Formula	Case	Method	d(Ge–H) for the bond broken by the reaction [Å]	Mayer bond order (MBO) of the Ge–H bond cleaved during the reaction	r_Pt–Ge (bond formed during the reaction) [Å]	Mayer bond order of the Pt–Ge bond formed in the reaction	r_Pt–H (bond formed during the reaction) [Å]	Mayer bond order of the Pt–H bond formed in the reaction
an intermediate of the gas-phase oxidative addition PtCl2(CO) + GeH4 → PtH(GeH3)Cl2(CO)	singlet, with both the old and the new bonds	ωB97X-D3(BJ)	1.72	0.45	2.59	0.45	1.66	0.45